Computed values

Calculations on the Ta-Co compound Ta5Co (Cmmm, #65) with DFT-PBEsol yield a DOS near EF (about ±0.2 eV) of 0.892 states/eV per atom, a Hill-averaged shear modulus GH of 66.81 GPa, an E_Hill of 181.8 GPa, a Poisson's ratio νH in the Hill approximation of 0.360, a longitudinal sound velocity vl (polycrystalline) of 4.332 km/s and a vt (polycrystal) of 2.024 km/s.

With DFT-HSE06, we obtain for the (10-10) surface of Sr-Ru-Ga compound Sr2RuGa3 (P6_3/mmc, #194) (14.9 Å thick layer) a vacuum work function of 2.30 eV.

With r2SCAN+SOC, we obtain for the (001) surface of Ba-Ca-Mg compound Ba3CaMg (Cmcm, #63) (6.2 Å thick layer) a surface energy of 0.32 J/m2.

Calculations on the Ta-Ir-Ru-Al compound Ta4IrRuAl6 (P-3m1, #164) with DFT-r2SCAN yield an E_f of -0.58 eV per atom.

Calculations on iridium tin selenide (IrSnSe) (P2_1/c, #14) with DFT-r2SCAN yield a smallest interatomic separation of 2.462 Å.

Calculations on Cd4HgS2Te3 (Cm, #8) with Stillinger-Weber (force field) yield a Hill-averaged shear modulus GH of 22.94 GPa, an E_Hill of 59.41 GPa, a max. Γ phonon freq. (computed cell) of 352.1 cm^-1, a Poisson's ratio νH in the Hill approximation of 0.295, a longitudinal sound velocity vl (polycrystalline) of 3.606 km/s and a vt (polycrystal) of 1.944 km/s.

With r2SCAN-L, we obtain for CaAg2GeS4 (I222, #23) (remark: doubtful: it includes the strain energy of another functional's geometry) an E_f of -0.80 eV per atom.

Calculations on CsTaSBr4 (C2, #5) with DFT-PBEsol yield a static dielectric constant ε0 of 7.3.